Computed values

When the 24 In atoms in reduced-density amorphous InGaZnO<sub>4</sub> (ρ = 4.75 g cm⁻³) (sample 2, generated by quenching, no defect introduced) is calculated with HSE06 on r2SCAN geometries (remark: such values missed their lab check, which had only other elements; a learned potential made the glass), the mean absolute ¹¹⁵In quadrupolar coupling constant C_Q over all sites is 226 MHz, the magnitude of the ¹¹⁵In quadrupole coupling constant C_Q averaged over the 4 atoms with 4 O nearest neighbors is 204 MHz, the magnitude of the ¹¹⁵In quadrupole coupling constant C_Q averaged over the 15 atoms with 5 O nearest neighbors is 215 MHz and the magnitude of the ¹¹⁵In quadrupole coupling constant C_Q averaged over the 5 atoms with 6 O nearest neighbors is 275 MHz.